Simulation summary

Crystal & Case & Method & Remark & Large-signal εr (E ∥ a, ±1 MV/cm) & Field-induced polarization along a at 1 MV/cm (stiffer sense) [μC cm⁻²] & Energy-storage density W at E = 1 MV/cm (E ∥ a, stiffer sense) [J/cm³] & Change in a-axis polarization from 0 to 1 MV/cm for the field polarity with the larger response [μC cm⁻²] & Energy stored per unit volume at 1 MV/cm along a, in the more easily polarised sense [J/cm³] \\
\hline
Sc/Ta-substituted CaTiO3 in the perovskite structure (1 Ti-site Sc and 1 Ti-site Ta per 8 f.u.) & lowest arrangement found, stress-free, space group P1, pseudocubic axes a ≤ b ≤ c, single domain at 0 K and fixed strain & GGA-PBEsol & the same calculation in r2SCAN+rVV10 missed its lab check; functionals disagree on how polar it is; seems to include a switch that may be irreversible; the cell is polar, so this may be a frozen ferroelectric's response; r2SCAN+rVV10 overestimates undoped CaTiO3's permittivity & 137 & 8.26 & 3.71 & 15.74 & 6.20 \\